Calculated properties

[RPBE//r2SCAN+rVV10] TiN(111), with a full layer of NH in the places of the next N, reaction N-TiCl3* + NH → N-TiCl2(NH)* + Cl (ligand's substitution by a radical; following N-H* + TiCl4 → N-TiCl3* + HCl; the grafted Ti is bonded to one N and two NH of the surface), 0.93 nm² cell (remark: not checked against measurements): reaction energy (from the separated reactants to the separated products) = -0.62 eV
[r2SCAN+rVV10] Si(100)-(2×1) bearing one H and one OH per dimer, with the OH groups lined up along one side of the row, etch step (*Si)2(*SiH)Si(OH) + HBr(g) → (*Si)2(*SiH)SiBr + H2O(g) (HBr replacing OH), periodic surface cell, 1.18 nm² in area (remark: not checked against measurements; the surface is metastable, as it has a lower form): reaction energy (from the separated reactants to the separated products) = -0.28 eV, reaction energy (from the separated reactants to the adsorbed products, before desorption) = -0.67 eV, desorption energy of the gaseous product = 0.39 eV
[RPBE//rev-vdW-DF2] decomposition of adsorbed CHOH to adsorbed CH and adsorbed OH on Al/Ru-terminated RuAl(110) (remark: not checked against measurements): reaction energy (each species adsorbed separately) = -1.01 eV
[r2SCAN+rVV10//rev-vdW-DF2] the reaction Ir(MeCp)* + H* → Ir* + MeCpH* on Ir(100), MeCpH: 1-methylcyclopentadiene (remark: this method puts whole depositions too far uphill): reaction energy (each species adsorbed separately) = 0.81 eV
[r2SCAN on r2SCAN+rVV10 geometries] silicon-rich amorphous SiN:H containing 13 at.% hydrogen (modeled as Si₅₂N₅₆H₁₆), reaction Si-H + HBr → Si-Br + H2 of one molecule with one Si-H bond, at one 1.5 Å bond picked for a low transition state and for a low product, with the attacked Si bonded to 1 H, 2 N and 1 Si, and the leaving H to 1 Si (remark: the same calculation in r2SCAN+rVV10 missed its lab check on reaction energies; the glass is a bond-switching model): reaction energy (from the free gas and the empty glass, with the by-product removed to the gas, negative if favourable) = -1.12 eV
[ωB97M-V//r2SCAN+rVV10] clean anatase TiO₂ (001) slab, etch step (*Cl)2(*O)TiCl2 → the surface without it + TiCl4(g) (TiCl4 leaving; once the site has reacted with 4 HCl), periodic surface cell, 1.28 nm² in area (remark: not checked against measurements; other bonds change too; the surface is metastable, as it has a lower form): reaction energy (to the separated products) = 2.13 eV, desorption energy of the gaseous product = 1.02 eV
[r2SCAN+rVV10//rev-vdW-DF2] surface reaction H₂O* → OH* + H* on the (0001) face of ruthenium at an initial methylcyclopentadienyl (MeCp) coverage of 1.9 nm⁻², slab area 1.59 × 10⁻¹⁴ cm² per cell (remark: not checked against measurements): reaction energy (each species adsorbed separately) = -0.75 eV
[r2SCAN+rVV10//rev-vdW-DF2] surface reaction Co(tmeda)Cl₂(a) + B(a) → Co(tmeda)Cl(a) + BCl(a) on a Co(0001) slab, tmeda: tetramethylethylenediamine (remark: this method puts whole depositions too far uphill; a bond is so stretched that an adsorbate may be little more than its pieces; a pose with a barely broken bond is lower): reaction energy (each species adsorbed separately) = -0.03 eV
[optB88-vdW//rev-vdW-DF2] the reaction SiCl2F* → SiClF* + Cl* on Si/Ti-terminated Ti5Si3(0001) (remark: not checked against measurements; the program warned about an electronic state): reaction energy (each species adsorbed separately) = -1.39 eV
[rev-vdW-DF2] the reaction SiBrCl2* → SiBrCl* + Cl* on Sc/Si-terminated ScSi(010) (axes c < a < b) (remark: not checked against measurements): reaction energy (each species adsorbed separately) = -1.24 eV
[rev-vdW-DF2] the reaction N2H4* → 2 NH2* on Rh(111) precovered with 11.9 F per nm², 1.01 nm² cell (remark: not checked against measurements; the layer rearranges into a higher form than its reference, and a lower one may exist): reaction energy (each species adsorbed separately) = 0.72 eV
[RPBE//rev-vdW-DF2] the reaction Mo(N(CH3)2)* + H* → Mo* + HN(CH3)2* on Mo/Si-terminated tetragonal MoSi2(110) (remark: this method puts whole depositions too far uphill): reaction energy (each species adsorbed separately) = 0.49 eV
[HSE06-D3(BJ)//r2SCAN+rVV10] otherwise Cl-passivated Si(001)-(2 × 1) surface, reaction SnCl2(g) → SnCl2* (addition to dangling bonds; the Sn atom bridges the two sites) at the two atoms of one dimer (bare Ge and bare Ge), simulation box cross-sectional area: 2.36 nm2 (remark: not checked against measurements): reaction energy (from the separated reactants to the product) = -1.18 eV
[r2SCAN+rVV10//rev-vdW-DF2] surface reaction Al(CH₃)Cl_ads → Al(CH₃)_ads + Cl_ads on single-crystal Ni(111) (remark: this method puts whole depositions too far uphill): reaction energy (each species adsorbed separately) = -0.28 eV
[rev-vdW-DF2//r2SCAN+rVV10] amorphous Si₂N₂O terminated with 1.7 NH₂, 3.4 OH and 3.4 NH groups per nm², etch step (*N)(*O)2Si(NH2) + HF(g) → (*N)(*O)SiF(NH2) + *OH (HF breaking the Si-O back bond), site: Si, initial bonds: O 1.63 Å, O 1.64 Å, N 1.71 Å, N 1.72 Å, bond broken: 1.63 Å, cell area: 1.18 nm² (remark: not checked against measurements; its edge-sharing tetrahedra may be unusually reactive; one patch of a glass that a learned potential made; one site of one small amorphous model; the surface is metastable, as it has a lower form): reaction energy (from the separated reactants to the product) = -0.27 eV
[RPBE//rev-vdW-DF2] cyclo[CH(CH₃)CH₂CH₂CH₂CH₂]* → cyclo[C(CH₃)CH₂CH₂CH₂CH₂]* + H* on Hf/N-terminated HfN(100) (remark: not checked against measurements): reaction energy (each species adsorbed separately) = 0.09 eV
[PBE0-D3(BJ) on r2SCAN+rVV10 geometries] glassy InGaZnO₄, reaction Zn-O + HBr → Zn-Br + H-O of one molecule with one Zn-O bond, one typical scissile bond of 2.01 Å, first coordination shell of the attacked Zn: 4 O, of the leaving O: 2 Zn, 2 In at 107°, 118° and 127° from the bond (remark: the same calculation in r2SCAN+rVV10 missed its lab check on reaction energies; a learned potential made the glass; other bonds change too; the search is unsure in glasses with a metal; the molecule falls apart with no barrier): reaction energy (from the free gas and the empty glass, negative if favourable) = 0.89 eV
[r2SCAN+rVV10//rev-vdW-DF2] surface step CHCHCHCHC* → CHCHCHC* + CH* on aluminum/copper-terminated η2-CuAl(001), cell axes b < c < a (remark: not checked against measurements): reaction energy (each species adsorbed separately) = 0.34 eV
[r2SCAN+rVV10] otherwise clean Ge(001)-2×1, reaction AsHC(CH3)3* → AsH* + H* + CH2C(CH3)2(g) (β-hydride elimination; the group's β H atom goes to a surface Ge atom that is two bonds from its site) at the two atoms of one dimer (Ge-AsHC(CH3)3 and Ge-H), 2.56 nm² cell (remark: not checked against measurements): reaction energy (to the separated products) = 1.34 eV, reaction energy (to the adsorbed products, before desorption) = 0.92 eV, desorption energy of the gaseous product = 0.42 eV
[r2SCAN+rVV10//rev-vdW-DF2] CH₃O* → CH₃* + O* on the Si/Ti-terminated C54-TiSi₂(131) surface (lattice parameters a < b < c) (remark: not checked against measurements): reaction energy (each species adsorbed separately) = -1.33 eV
[optB88-vdW//rev-vdW-DF2] the reaction CH2NCH2* → CH2NCH* + H* on Pt(111) (remark: not checked against measurements): reaction energy (each species adsorbed separately) = 0.03 eV
[r2SCAN+rVV10//rev-vdW-DF2] reaction H₂O* + O* → 2 OH* on Mo(110) precovered with 8.0 O per nm², slab area 1.12 × 10⁻¹⁴ cm² per cell (remark: not checked against measurements): reaction energy (each species adsorbed separately) = -0.31 eV
[rev-vdW-DF2//r2SCAN+rVV10] otherwise unpassivated GaSb(110) surface, reaction C2H5* + H* → C2H6(g) (recombinative desorption) at two top atoms that face each other across a trough (Ga-C2H5 and Sb-H), slab model with a 1.58 nm² lateral cell (remark: not checked against measurements): reaction energy (to the separated products) = -0.78 eV, reaction energy (to the adsorbed products, before desorption) = -0.98 eV, desorption energy of the gaseous product = 0.20 eV
[RPBE//rev-vdW-DF2] the reaction AlH(N(CH3)2)* → Al(N(CH3)2)* + H* on Al-terminated Ni2Al3(10-11) (remark: this method puts whole depositions too far uphill): reaction energy (each species adsorbed separately) = 0.10 eV
[rev-vdW-DF2] the reaction SiH2I2* → SiHI2* + H* on Si-terminated TaSi2(10-12) precovered with 7.9 Br per nm², 1.53 nm² cell (remark: not checked against measurements; the surface itself rearranges; an adsorbed state may be short-lived; it may split as it lands; the layer has a lower arrangement that the search missed; may include a further rebuilding of the surface): reaction energy (each species adsorbed separately) = 0.50 eV
[rev-vdW-DF2] Al(CH₃O)I* dissociation to Al(CH₃O)* + I* on the (110) face of Al-terminated D0₂₃ (ZrAl3-type) ZrAl₃ (remark: this method puts whole depositions too far uphill): reaction energy (each species adsorbed separately) = 0.35 eV
[ωB97M-V//r2SCAN+rVV10] biaxially strained GaAs(110) (−3.0% in plane, otherwise clean), reaction CH3* + H* → CH4(g) (recombinative desorption) at two bonded surface atoms (Ga-CH3 and As-H), slab model with a 1.27 nm² lateral cell (remark: not checked against measurements): reaction energy (to the separated products) = -0.17 eV, reaction energy (to the adsorbed products, before desorption) = -0.38 eV, desorption energy of the gaseous product = 0.21 eV
[r2SCAN+rVV10] amorphous HfSiO4, reaction Hf-O + HBr → Hf-Br + H-O of one molecule with one Hf-O bond, at one 2.01 Å bond picked for a low transition state, with the attacked Hf bonded to 6 O, and the leaving O to 1 Si and 1 Hf at an angle of 103° to the bond (remark: this method missed its lab check on reaction energies; a learned potential made the glass; other bonds change too; the search is unsure in glasses with a metal; the molecule falls apart with no barrier; the attacked bond doesn't fully break): reaction energy (from the free gas and the empty glass, negative if favourable) = -0.81 eV
[RPBE//r2SCAN+rVV10] clean β-Ga₂O₃(010) surface, ligand transfer O* + CCl4 → O-CCl3* + Cl*, which hands Cl to a top Ga atom (originally bonded to 3 O), periodic surface cell, 1.37 nm² in area (remark: not checked against measurements; includes a rearrangement of the surface; the surface is metastable, as it has a lower form): reaction energy (from the separated reactants to the product) = -2.12 eV
[r2SCAN on r2SCAN+rVV10 geometries] borophosphosilicate glass with three B and two P to 14 Si (modelled as Si28B6P4O75), reaction P-O + HBr → P-Br + H-O of one molecule with one P-O bond, mean over 3 typical bonds (remark: the same calculation in r2SCAN+rVV10 missed its lab check on reaction energies; the glass is a bond-switching model; at some sites it includes a lasting rearrangement of the glass): reaction energy (from the free gas and the empty glass, negative if favourable) = 1.11 eV
[r2SCAN+rVV10] glassy TeO₂, reaction Te-O + H2O → Te-OH + H-O of one molecule with one Te-O bond, site selected as typical, Te–O distance 2.02 Å, first shell of 4 O for the attacked Te and 2 Te for the leaving O, Te–O–Te = 119° (remark: this method missed its lab check on reaction energies; a learned potential made the glass; the attacked bond doesn't fully break): reaction energy (from the free gas and the empty glass, negative if favourable) = 0.37 eV
[rev-vdW-DF2] the reaction H2O* + F* → HF* + OH* on Al/Cu-terminated θ-CuAl2(101) (remark: not checked against measurements): reaction energy (each species adsorbed separately) = 0.65 eV